First-principles data

compound & symmetry & system & functional & remark & result \\
\hline
clean amorphous HfO$_{2}$ & - & reaction [C2H6N]* + MoO2Cl2 → Cl* + [C2H6N]MoO2Cl at a full inhibitor layer of (dimethylamino)trimethylsilane (bound by SiMe3(NMe2) → SiC3H9* + C2H6N*; 0.8 per nm²), surface cell area 1.19 nm², p = 10 Pa & transition-state theory on HSE06-D3(BJ)//r2SCAN+rVV10 & not checked against measurements; from a constrained structure, not a true saddle; one patch of a glass that a learned potential made; with estimated vibrations & E$_{a}$(from adsorbed state, 400 °C) in the Arrhenius rate law 1.36 eV; decadic logarithm of the rate coefficient in s⁻¹ for reaction out of the adsorbed state at 400 °C 3.0; log10 γ (γ = reaction probability per collision) at 400 °C -1.8 \\
amorphous Ga2O3 & - & Ga atom (bonded to 4 O; 2.48 Å from the defect) at interstitial H (charge +1; as a hydroxyl; nearest metals Ga at 2.5 Å, Ga at 2.6 Å, Ga at 2.9 Å, Ga at 3.0 Å and Ga at 3.3 Å) & HSE06 on r2SCAN geometries & such values missed their lab check; a learned potential made the glass & ⁷¹Ga quadrupolar coupling constant C_Q 22.3 MHz \\
gas-phase reaction InCl3 → InCl2 + Cl & - & - & PBE0-D3(BJ) & - & r(In-Cl), leaving ligand, reactant geometry 2.295 angstrom; overall Wiberg-Mayer bond order between the leaving ligand and the rest of the complex 0.93; k$_{rel}$ (relaxed force constant) of the bond undergoing dissociation 232 N/m; net charge on the dissociating ligand in the undissociated reactant from Bader analysis -0.54 e; D$_{e}$ (frozen fragment geometries) 360 kJ mol⁻¹ \\
O-deficient monoclinic Hf$_{0.5}$Zr$_{0.5}$O$_{2}$ (P21/c) with 6.25% of O sites vacant and uncompensated & - & stress-free, Hf$_{16}$Zr$_{16}$O$_{60}$ SQS supercell, one configuration & r2SCAN+rVV10 & - & effective coordination number of hafnium 6.7; mean bond distance of Hf to its bonded neighbours 2.128 angstrom; effective coordination number of zirconium 6.0; mean bond distance of Zr to its bonded neighbours 2.135 angstrom; effective coordination number of oxygen 3.4; mean bond distance of O to its bonded neighbours 2.132 angstrom \\
gaseous COF2 & - & name: carbonyl fluoride & CCSD(T)//ωB97X-D3(BJ) & - & vertical IP 13.66 eV; adiabatic ionization energy (AIE) 12.95 eV \\
amorphous In-Zn oxide (In:Zn = 2:1) & - & Zn atom (bonded to 4 O; 2.66 Å from the defect) at interstitial H (charge -1; as a hydroxyl; nearest metals In at 2.6 Å, Zn at 2.7 Å, In at 2.7 Å, In at 2.7 Å and Zn at 2.8 Å) & HSE06 on r2SCAN geometries & such values missed their lab check; a learned potential made the glass; it may ionize in a larger cell; metals trap two of the electrons, and in HSE06 such forms are almost never as stable as charge +1 & ⁶⁷Zn NQCC (C_Q) 32.0 MHz \\
As$_{2}$Se$_{3}$ & C2/m & point defect $\mathrm{Ge_{As}}$, at the 4i position with 6 Se nearest neighbours, average bond length 2.68 Å, with elemental reservoirs & HSE & not checked against measurements & midgap formation energy -0.15 eV; equilibrium charge state for a mid-gap Fermi level 1 e; formation energy at the VBM for charge state +1 -0.66 eV; formation energy at the VBM for charge state -1 0.51 eV \\
bare AlN(10-10) & - & C atom (in C3H9Si; bonded to 3 H and Si; one of 2 alike) of reacted SiMe3Cl (split into C3H9Si (on Al and N) and Cl (on Al)), coverage 1.08 per nm² & PBEsol ΔSCF on r2SCAN+rVV10 geometries & its lab check passed, but had no case like this; other products may be lower & carbon 1s ionisation energy referred to the adsorbate-free surface's vacuum level after calibration against a single measured line 288.86 eV \\
Hf-doped BaTiO$_{3}$ perovskite (1 Hf replacing Ti per 8 f.u.) & - & zero-stress R3m structure, a$_{pc}$ ≤ b$_{pc}$ ≤ c$_{pc}$, single domain, fixed strain, T = 0 K & DFT-LDA & the same calculation in r2SCAN+rVV10 missed its lab check; the cell is polar, so this may be a frozen ferroelectric's response & average static permittivity ⟨ε$_{s}$⟩ 57.4; total (electronic + ionic) dielectric constant along a 57.4; static relative permittivity along the b axis 57.4; static dielectric tensor component ε$_{cc}$ 57.4 \\
a-InGaZnO$_{4}$ model prepared by cooling at 3 K/ps & - & O atom (bonded to 1 In, 1 Ga and 1 Zn; 3.07 Å from the defect) at an O vacancy holding one H (charge +1; as H on metal; the missing O was bonded to 3 In; nearest metals In at 2.1 Å, In at 2.1 Å, In at 2.2 Å, Zn at 2.9 Å and Ga at 3.4 Å) & LAK on r2SCAN geometries & such values missed their lab check; a learned potential made the glass & C_Q (e²qQ/h) of ¹⁷O 4.40 MHz \\
O-vacancy defect near the interface of an amorphous HfO$_{2}$ film on amorphous Al$_{2}$O$_{3}$ & - & 0.1 Å into the amorphous Al2O3 from interface 1, total charge 0, reaction: the O vacancy + H2 → 2 H on its cations & RPBE & one path at one site in one model; not checked against measurements & reaction energy ΔE$_{r}$ (E$_{FS}$ − E$_{IS}$) -0.86 eV \\
amorphous In-Ga-Zn oxide (In:Ga:Zn = 2:1:2) & - & O atom (neighbours Zn at 1.94 Å (which has 3 O), In at 2.13 Å (4 O), In at 2.16 Å (5 O), In at 2.37 Å (5 O); 2.38 Å from the defect) at an O vacancy holding one H (charge +1; as H on metal; the missing O was bonded to 3 In and 1 Zn; nearest metals Zn at 1.8 Å, In at 2.2 Å, In at 2.4 Å, In at 2.6 Å and In at 3.2 Å) & LAK ΔSCF on r2SCAN geometries & not checked against measurements; a learned potential made the glass; without the cell's charged background, about 0.2 eV higher per unit of positive charge & O 1s core-level shift (CLS) from the mean O binding energy in the pristine film 0.10 eV \\
a 2-atom Re cluster on bare α-Al2O3(0001) & - & unreacted with the surface & GGA-PBEsol & the same calculation in r2SCAN+rVV10 missed its lab check; the flat form isn't level & energy of the heaped or upright form less the flat-lying form 0.77 eV \\
gas-phase dissociative ionization e⁻ + Ru(C6H6)(cod) → Ru(C6H6)⁺ + cod + 2 e⁻ & - & cod: 1,5-cyclooctadiene & B2GP-PLYP-D3(BJ)//ωB97X-D3(BJ) & not checked against measurements & E$_{th}$ (thermochemical, 0 K) 10.54 eV \\
clean Si(001)-(2×1) apart from the reaction site & - & reaction GeH3* → GeH2* + H* (decomposition of an adsorbed fragment; the group's H moves to a surface Si atom that is three or more bonds from its site, and its Ge atom bonds to a surface Si atom that is two bonds from its site) at the two atoms of one dimer (Si-GeH3 and Ge-H), 2.36 nm² slab cell & rev-vdW-DF2//r2SCAN+rVV10 & not checked against measurements; a bare dimer is flat rather than buckled in some state & ΔE to the best-site product found -0.93 eV \\
C & Fd-3m & Y on C's site, neutral, 1 unpaired electron, 1e20 defects/cm³ & PBEsol (partly with r2SCAN force constants) + T-matrix and Boltzmann transport & the same calculation in r2SCAN missed its lab check; leaves out scattering by the defect's spin or reorientation; from a small supercell, whose images affect the defect strongly; rough, as an atom is too loosely held to be harmonic; rough, as its distortion may be an artifact of one k-point & phonon heat conductivity at a temperature of 200 K 324 W/(m·K); phonon heat conductivity at a temperature of 400 K 340 W/(m·K); phonon heat conductivity at a temperature of 600 K 327 W/(m·K) \\